Computed values

Compound & Symmetry & System & Functional & Remark & Highest zone-center phonon [cm⁻¹] \\
\hline
rock-salt CHf & Fm$\bar{3}$m, cubic & +0.5% uniaxial strain along [110] & PET-OMat-S (machine-learned potential) & without LO-TO splitting & 368 \\
BTi & Pnma, orthorhombic & - & PET-OMat-S (machine-learned potential) & without LO-TO splitting & 767 \\
CaO$_{6}$PbSrZr & R3, rhombohedral & +1.6% uniaxial strain along [1-100], other dimensions held & DFT (PBEsol) & without LO-TO splitting & 675 \\
CrHf$_{2}$N & P6$_{3}$/mmc, hexagonal & - & MACE-MPA-0 (machine-learned potential) & not the ground state; without LO-TO splitting & 391 \\